Q: What does OFR2 give for In2AuPd (Fm-3m, No. 225)?
A: The formation energy is -0.30 eV atom⁻¹.

Q: What does PET-OMat-S (machine-learned potential) give for B5P3NSb (R3m, No. 160)?
A: The formation energy is 0.04 eV atom⁻¹.

Task: estimate the DFT-PBEsol result for Au2InSb (Pm, No. 6).
Answer: formation energy -0.14 eV atom⁻¹

Q: What does DFT-HSE06 give for Ba8SbP3 (Amm2)?
A: The formation energy is -0.88 eV atom⁻¹.